Computed values

Within r²SCAN+SOC, Zr8Cu (space group I4/mmm) (remark: doubtful: it includes the strain energy of another functional's geometry) is found to have a heat of formation of 0.1 eV per atom. A neutral Hf-on-Ti antisite in Hf2TiC3 (space group P-3m1) (48-atom cell, from the pure elements) was studied in PBEsol, where its formation energy equals -0.2 eV.